First-principles data

* V4CoAg in P4/mmm, constrained to the Ti4CoAg lattice: PBEsol+DMFT largest paramagnetic-state d-shell local moment at long times 1.223 Bohr magnetons, largest instantaneous d-shell magnetic moment 2.304 Bohr magnetons, QP mass enhancement 2.050
* Cs4Br3I in Cmmm: PBEsol E_f -1.85 eV/atom
* Hf3N4 in R-3m: HSE06 calculated bandgap 2.02 eV [measured: Hf3N4 (cubic (c-Hf3N4), I-43d): band gap = 1.8 eV]
* zincblende mercury(II) selenide in F-43m, under biaxial strain of -3% in the (111) plane: PET-OMat-S (machine-learned potential) strain-induced change in total energy 13.74 meV/atom, average in-plane stress (tensile positive) -2.345 GPa
* BaAgIn2Ge in Imm2, constrained to the BaMgIn2Ge lattice: PBEsol intrinsic resistivity at 300 K 43.3 micro-ohm cm
* stannite AZTS, under biaxial strain of +0.5% in the (110) plane: PBEsol volume 22.4 Å³/atom
* HgAlSCl in P3m1: vdW-DF3-opt2 hole effective mass (harmonic mean over directions) 0.629 m_e
* LiBaSrO6I in R3: HSE06 calculated bandgap 4.21 eV
* Ti6PtSn in Pm-3: rSCAN DOS near E_F (about ±0.2 eV) 1.008 states/eV per atom
* Fe2CoPd3 in P2/m: PBEsol magnetic moment per atom 1.47 μB per atom
* Sr3Y2O6 in I4/mmm: PBEsol volume 16.7 Å³/atom
* K3RbBeAs2 in R3m, constrained to the K3RbBeP2 lattice: r²SCAN+D3(BJ) calculated E_g (direct) 1.649 eV